DFT results

clean (0001) surface of β-Si3N4, Ti atom (bonded to 4 N, and to N of the surface) of intact adsorbed Ti(NMe2)4, coverage = 0.67/nm2 | r²SCAN+rVV10 (remark: the surface is metastable, as it has a lower form; at best metastable, as a reacted form is lower) | minimum bond distance r_min(Ti–N): 1.90 Å | largest bond length d(Ti–N): 2.17 Å | Ti–N bond length to the surface: 2.05 Å | z − z(top heavy atom of the adsorbate-free surface): 2.0 Å
bare TiN(111), ending in Ti, surface Ti atom (bonded to 3 N, and to 2 O of the adsorbate; 0.1 Å above the adsorbate-free surface's top heavy atom) beside reacted RuO4 (split into Ru (on Ti) and 4 × O (on Ti)), coverage = 1.08/nm2 | r²SCAN+rVV10 (remark: other products may be lower) | minimum bond distance r_min(Ti–N): 2.07 Å | largest bond length d(Ti–N): 2.16 Å | minimum substrate–adsorbate bond length d(Ti–O): 1.97 Å | maximum bond length r_max(Ti–O_ads): 1.98 Å